First-principles data

Ti4Pt4Ge3Si in R3m, neutral V_Pt center (site 3 of 4), supercell size: 36 atoms | HSE06 hybrid DFT | calculated widest band gap in the vicinity of the Fermi level: 0.857 eV | calculated HOMO-LUMO gap: 0.857 eV
MgHgZn3Te5 in Cm | r2SCAN meta-GGA | calculated widest band gap in the vicinity of the Fermi level: 0.917 eV | calculated HOMO-LUMO gap: 0.917 eV
zinc-blende ZnS in F-43m, Mg substituting for Zn, 1 in 16 | vdW-DF-C09 | calculated widest band gap in the vicinity of the Fermi level: 2.338 eV | calculated HOMO-LUMO gap: 2.338 eV [experiment: undoped ZnS (sphalerite, F-43m): band gap = 3.6 eV]
ScSi2NbO8 in I-4 | r2SCAN meta-GGA | calculated widest band gap in the vicinity of the Fermi level: 3.249 eV | calculated HOMO-LUMO gap: 3.249 eV
Ba2H2O2ClI in P3m1 | HSE06 hybrid DFT | calculated widest band gap in the vicinity of the Fermi level: 4.707 eV | calculated HOMO-LUMO gap: 4.707 eV
MgNi4O8 (magnesium nickel oxide) in R-3m, N_O center (3-fold site), 1 out of 16 | r2SCAN meta-GGA (remark: not the ground state; doubtful: the moment doesn't fit the electron count, so bands are partly filled on this k-mesh) | calculated widest band gap in the vicinity of the Fermi level: 0.244 eV | calculated HOMO-LUMO gap: 0.000 eV
Pt3Pd3S11Cl in P1, large pair separation | HSE06+D3(BJ) | calculated widest band gap in the vicinity of the Fermi level: 0.849 eV | calculated HOMO-LUMO gap: 0.000 eV
CaMg2AsBi in P3m1, P_Bi center, 1 out of 9 | DD-r2SCANH | calculated widest band gap in the vicinity of the Fermi level: 1.691 eV | calculated HOMO-LUMO gap: 1.691 eV
AgCN4H4 in P-1 | HSE06+D3(BJ) | calculated widest band gap in the vicinity of the Fermi level: 4.082 eV | calculated HOMO-LUMO gap: 4.082 eV
YScInN3 (yttrium scandium indium nitride) in C2, neutral V_In center (site 2 of 2), supercell size: 48 atoms | DFT (PBEsol) | calculated widest band gap in the vicinity of the Fermi level: 1.651 eV | calculated HOMO-LUMO gap: 0.000 eV
Zn4S3Se in Pmc21, Ga substituting for Zn (site 2 of 4), 1 in 16 | r2SCAN meta-GGA (remark: doubtful: the moment doesn't fit the electron count, so bands are partly filled on this k-mesh) | calculated widest band gap in the vicinity of the Fermi level: 1.578 eV | calculated HOMO-LUMO gap: 0.000 eV
W2SSe2Te in P3m1, neutral Se_W center (next to 3 S and 3 Se), supercell size: 24 atoms | DD-r2SCANH (remark: doubtful) | calculated widest band gap in the vicinity of the Fermi level: 0.610 eV
MgMnO2 in C2/m, neutral Li interstitial, 32-atom cell | HSE06 hybrid DFT (remark: doubtful: the moment doesn't fit the electron count, so bands are partly filled on this k-mesh) | calculated widest band gap in the vicinity of the Fermi level: 2.740 eV | calculated HOMO-LUMO gap: 0.000 eV | total spin magnetic moment of the cell: 0.750 μB | largest single-site spin moment (m_max): 4.551 μB
NaLi2CrO4 in I-42m, neutral Cr vacancy, 32-atom cell | HSE06 hybrid DFT (remark: doubtful: the run may have ended in a false, metastable or unconverged electronic or spin state) | calculated widest band gap in the vicinity of the Fermi level: 0.774 eV | calculated HOMO-LUMO gap: 0.099 eV | total spin magnetic moment of the cell: 4 μB
Bi4Sb2SeTe8, neutral V_Bi center (next to 2 Se and 4 Te) in a sheet, supercell size: 30 atoms | MS1 (remark: doubtful: the cell, or its vacuum, may be too small for this result) | calculated widest band gap in the vicinity of the Fermi level: 0.829 eV
Rb3NbSeTe3 in R3m, neutral V_Rb center, supercell size: 32 atoms | AM05 | calculated widest band gap in the vicinity of the Fermi level: 1.280 eV | calculated HOMO-LUMO gap: 0.000 eV